DFT results

PtIn16Sn15O56 in R-3m by HSE06 → theoretical band gap 2.13 eV
thallium scandium oxide (TlSc3O6) in #206, neutral O vacancy (V_O), O-rich by r²SCAN → formation energy 3.34 eV
CsBe2Al2SbTe4 (001) surface in #113 by HSE06, as a correction to r2SCAN+rVV10 → ionisation energy by HSE06 1.35 eV, electron affinity by HSE06 at the most stable face -0.65 eV
magnesium zinc oxide (Mg2ZnO3) in #123 by r²SCAN → density 4.74 g/cm³, energy above competing phases 31 meV/atom, cohesive energy 4.73 eV/atom
uranium iridium antimonide (U3Ir3Sb4) in #220 by r²SCAN (remark: the magnetic order is undecided) → magnetic moment 0.24 μB/atom
Fe2C7O7S2 in #62 by HSE06 → theoretical least direct gap 3.60 eV
Ge3Te2O12 in P21/c by HSEsol → magnetic moment 0.00 μB/atom
AcPdTl in Pnma by r²SCAN → density 11.25 g/cm³, cohesive energy 3.93 eV/atom, states at Fermi level 0.467 per eV per atom